| Crystal | Space group | Functional | Permittivity at 633 nm (ε1) | Permittivity at 633 nm (ε2) |
|---|---|---|---|---|
| A15 V3Ir | Pm-3n, cubic | r2SCAN | -4.3 | 40 |
| MoRh6Ga | P4/mmm, tetragonal | r2SCAN | -0.95 | 57 |
| Ba2Au7Ga | P-4m2 | r2SCAN | -5.6 | 17 |
| TiPd2In2 | Pmmn, orthorhombic | r2SCAN | -0.55 | 21 |
| La5P4F | I4, tetragonal | r²SCAN+rVV10 | 7.6 | 3.3 |
| YZn3 | Cmcm | r2SCAN | -11 | 14 |
| Ba3CaMg4 | P4/mmm, tetragonal | r2SCAN | -3.3 | 13 |
| Ba2GaAsP | Pmmn, orthorhombic | r²SCAN+rVV10 | 7.2 | 5.0 |
| Sr4YIn5 | P4/mmm, tetragonal | r2SCAN | -7.2 | 15 |
| Au2Al2Sn | I4/mmm | r2SCAN | -22 | 25 |
| BaAuSn2 | Cmcm, orthorhombic | r2SCAN | 7.0 | 18 |
| Mg6Pd5As | Immm, orthorhombic | r2SCAN | -11 | 17 |
| Hf5Sn3Se | P6_3/mcm, hexagonal | r2SCAN | 6.4 | 19 |
| Ba2MgRuO6 | Fm-3m, cubic | r2SCAN | 9.6 | 7.5 |
| Zr2WB6 | P6/mmm, hexagonal | r2SCAN | -4.6 | 14 |
| Li3La2AlSn4 | P-4m2, tetragonal | r2SCAN | 9.2 | 21 |
| Sc5PTe4 | R-3m, rhombohedral | r2SCAN | 4.0 | 3.8 |
| La2Rh4ZnAs3 | P-4m2 | r2SCAN | 2.6 | 17 |
| YMnCo | Imma, orthorhombic | r2SCAN | -3.6 | 22 |
| HfPd3Pt4 | Immm, orthorhombic | r2SCAN | -7.0 | 27 |
| Sc3Au2Zn | P-3m1, trigonal | r2SCAN | -0.62 | 9.9 |
| Y4Pd5Pt | C2/m, monoclinic | r2SCAN | -3.1 | 14 |
| Pd2Cu3Zn3 | Pmmm, orthorhombic | r2SCAN | -11 | 12 |
| TaW | Cmme, orthorhombic | r2SCAN | -2.3 | 22 |